Computed values

* MgSc2Pd3 (P4/mmm), +2.4% uniaxial strain along [110]: DFT-HSE06 lowest zone-center optical phonon frequency (negative if imaginary) 76.43 cm^-1
* MgBi4O8 (P-1), +1% biaxial strain in the (001) plane: DFT-PBEsol lowest zone-center optical phonon frequency (negative if imaginary) 53.88 cm^-1
* H₂SO₄ (No. 15), at 1.5 gigapascals: HSE06+D3(BJ) lowest zone-center optical phonon frequency (negative if imaginary) 55.95 cm^-1
* Pd5Ag (P4/mmm): DFT (LDA) lowest zone-center optical phonon frequency (negative if imaginary) 70.05 cm^-1
* AlB₃SbAs₃ (No. 6): DFT-PBEsol lowest zone-center optical phonon frequency (negative if imaginary) 71.07 cm^-1
* stannite Cu₂CdSnSe₄: DFT-r2SCAN lowest zone-center optical phonon frequency (negative if imaginary) 47.89 cm^-1
* Cs₂MgGeCl₆ (No. 225), lattice fixed to that of Cs₂CdGeCl₆: vdW-DF3-opt2 lowest zone-center optical phonon frequency (negative if imaginary) 46.94 cm^-1
* BiPSe3 (R3m), at 3 GPa: r2SCAN+D3(BJ) lowest zone-center optical phonon frequency (negative if imaginary) -71.68 cm^-1
* TaNO (No. 12), uniaxial ε_[001] = -4.5%, ε⊥ = 0: DFT-r2SCAN lowest zone-center optical phonon frequency (negative if imaginary) 41.26 cm^-1, relative permittivity εr (electronic contribution, averaged over directions) 6.763, directionally averaged long-wavelength refractive index 2.601
* RbCd₄P₂As (No. 166), ε_biax = +1.5% in the (0001) plane, all other strains zero: MACE-MPA-0 (machine-learned potential) lowest zone-center optical phonon frequency (negative if imaginary) 35.92 cm^-1
* TaNbCo₆Al₄ (No. 139), biaxially strained by -1.5% in the (001) plane: DFT-PBEsol lowest zone-center optical phonon frequency (negative if imaginary) 105.0 cm^-1
* Cl₃F (No. 36), at 4 gigapascals: HSE06+D3 lowest zone-center optical phonon frequency (negative if imaginary) -27.61 cm^-1
* InBi (P4/nmm), +2.4% biaxial strain in the (001) plane: DFT (LDA) lowest zone-center optical phonon frequency (negative if imaginary) 37.87 cm^-1
* MgLaCu2Zn2 (P-3m1): DFT-HSE06 lowest zone-center optical phonon frequency (negative if imaginary) 79.48 cm^-1
* SnPbGe3Si3 (Pm), +2% biaxial strain in the (001) plane: DFT-PBEsol lowest zone-center optical phonon frequency (negative if imaginary) 39.01 cm^-1
* InGa₃PSb₃ (No. 25): PET-OMat-S (machine-learned potential) lowest zone-center optical phonon frequency (negative if imaginary) 36.99 cm^-1